crystal  symmetry  case  theory  remark  result
ScV2Si4  I4/mmm  at 8 GPa  r2SCAN  -  density of states within about 0.2 eV of the Fermi level 0.587 states/eV per atom
V3B4  Immm  +3% uniaxial strain along [001]  HSE06  -  density of states within about 0.2 eV of the Fermi level 0.281 states/eV per atom
Ru2IrO6  #164  under biaxial strain of +1.6% in the (0001) plane, other dimensions fixed  r2SCAN  -  density of states within about 0.2 eV of the Fermi level 0.335 states/eV per atom; mean in-plane stress, positive in tension 10.52 GPa
titanium triselenide  #63  (010) plane strained biaxially by -2.4%  rev-vdW-DF2  -  density of states within about 0.2 eV of the Fermi level 0.287 states/eV per atom; energy relative to the unstrained cell 10.69 meV/atom; mean in-plane stress, positive in tension -3.340 GPa
W3Pt  #223  (001) plane strained biaxially by -1%  PBEsol  -  density of states within about 0.2 eV of the Fermi level 0.877 states/eV per atom; energy relative to the unstrained cell 6.973 meV/atom; mean in-plane stress, positive in tension -7.276 GPa
Fe4Co4PtNi  Amm2  -4.5% uniaxial strain along [001]  r2SCAN  -  density of states within about 0.2 eV of the Fermi level 0.765 states/eV per atom; spin polarisation near the Fermi level -70.33 %; largest spin moment on one atom 2.953 μB
Ge2S2SeTe  Cm  -  rev-vdW-DF2  -  density of states within about 0.2 eV of the Fermi level 0.393 states/eV per atom
TaMoCo5Ni  #123  -  r²SCAN-L  -  density of states within about 0.2 eV of the Fermi level 0.457 states/eV per atom; spin polarisation near the Fermi level -44.34 %; largest spin moment on one atom 0.442 μB
Au2GaSn2  #36  -  LDA  -  density of states within about 0.2 eV of the Fermi level 0.259 states/eV per atom
TiCr2  #227  -  WC  -  density of states within about 0.2 eV of the Fermi level 0.546 states/eV per atom
MnAu2Ag6  P-1  +2% uniaxial strain along [100], other dimensions held  WC  -  density of states within about 0.2 eV of the Fermi level 0.348 states/eV per atom; spin polarisation near the Fermi level -19.48 %; largest spin moment on one atom 4.058 μB
Sc2ZrCo3  #123  -  PBEsol  doubtful  density of states within about 0.2 eV of the Fermi level 0.672 states/eV per atom; spin polarisation near the Fermi level 11.61 %
FeGaZn  Pmmm  -  PBEsol  -  density of states within about 0.2 eV of the Fermi level 0.519 states/eV per atom; mean Fermi velocity 4.152 10⁵ m/s; spin polarisation near the Fermi level -27.62 %; largest spin moment on one atom 1.137 μB
eta2-AlCu  C2/m  +2.25% biaxial strain in the (001) plane, other dimensions held  LDA  -  density of states within about 0.2 eV of the Fermi level 0.218 states/eV per atom
hexagonal C40 titanium disilicide  -  at 4.5 GPa  LDA  -  density of states within about 0.2 eV of the Fermi level 0.388 states/eV per atom
Pt3PdGe4  Pm  on the lattice of Pt3NiGe4  HSE06  -  density of states within about 0.2 eV of the Fermi level 0.220 states/eV per atom
ZrCo5  F-43m  -3.6% uniaxial strain along [111]  PBEsol  -  density of states within about 0.2 eV of the Fermi level 1.282 states/eV per atom; spin polarisation near the Fermi level -69.57 %; largest spin moment on one atom 1.645 μB; magnetocrystalline anisotropy (positive for an easy axis) -0.065 meV/atom; magnetocrystalline anisotropy per volume (positive for an easy axis) -0.870 MJ/m³; orbital moment of the most magnetic element 0.069 μB
Zr3Cr2Cu  #65  -  PBEsol  -  density of states within about 0.2 eV of the Fermi level 1.232 states/eV per atom; spin polarisation near the Fermi level -33.93 %; largest spin moment on one atom 1.280 μB
Ba3Ag2P4  #12  -  HISS  doubtful  density of states within about 0.2 eV of the Fermi level 0.304 states/eV per atom
Hf2Ni3Cu3  #155  -  SCAN+rVV10  -  density of states within about 0.2 eV of the Fermi level 0.428 states/eV per atom
YScNb3C4  #8  -  r2SCAN  -  density of states within about 0.2 eV of the Fermi level 0.317 states/eV per atom
NaCl-type lutetium bismuthide  -  [001] axis strained uniaxially by -0.5%  LDA+SOC  -  density of states within about 0.2 eV of the Fermi level 0.188 states/eV per atom; mean Fermi velocity 6.887 10⁵ m/s
CoCu2  #164  (0001) plane strained biaxially by -3%  mBEEF  -  density of states within about 0.2 eV of the Fermi level 0.490 states/eV per atom; mean Fermi velocity 5.827 10⁵ m/s; spin polarisation near the Fermi level -44.33 %; largest spin moment on one atom 1.803 μB
nickel disulfide  #164  -  rev-vdW-DF2  -  density of states within about 0.2 eV of the Fermi level 0.463 states/eV per atom; mean Fermi velocity 4.376 10⁵ m/s; shear modulus (Hill average) 37.48 GPa; Young's modulus (Hill average) 95.29 GPa; elastic constant C11 202.5 GPa; elastic constant C12 65.64 GPa
Sr2IrPt3In4  P-4m2  -  mBEEF  -  density of states within about 0.2 eV of the Fermi level 0.459 states/eV per atom
Cr3Ge  Pm-3n  -  AM05  -  density of states within about 0.2 eV of the Fermi level 0.745 states/eV per atom
MnAgCuAl  #216  under biaxial strain of +2% in the (001) plane, other dimensions fixed  mBEEF  -  density of states within about 0.2 eV of the Fermi level 0.356 states/eV per atom; mean Fermi velocity 8.006 10⁵ m/s; spin polarisation near the Fermi level -26.88 %; largest spin moment on one atom 4.031 μB
ZrSn2  #181  -  PBEsol  -  density of states within about 0.2 eV of the Fermi level 0.440 states/eV per atom
TaNi4Al5  #123  -  LDA  -  density of states within about 0.2 eV of the Fermi level 0.393 states/eV per atom
ScPd2  #227  -  LDA  -  density of states within about 0.2 eV of the Fermi level 0.702 states/eV per atom
Fe2Co3Ga  #12  -  HSE06  -  density of states within about 0.2 eV of the Fermi level 0.299 states/eV per atom; spin polarisation near the Fermi level -21.57 %; largest spin moment on one atom 3.213 μB
InGaSe2  #123  -  HSE06  -  density of states within about 0.2 eV of the Fermi level 0.336 states/eV per atom; mean Fermi velocity 9.132 10⁵ m/s